Calculated properties

In the lab, CrO2 (P42/mnm) shows a saturation magnetisation of 0.62 T (293 K). Calculations on rutile CrO₂ with r2SCAN yield a max. atomic moment of 1.83 μ_B, a magnetization of 0.83 T and a magnitude of the spin polarization at the Fermi level of 100 %.